First-principles data

HSE06 predicts that AlCd$_2$NS$_2$ (Cmc2$_1$) (in the Zn$_2$AlNS$_2$ lattice) has an electron effective mass of 0.25 electron masses.
EV93 gives SnCs$_2$Cl$_3$Br (I4mm) an electron effective mass of 0.30 electron masses.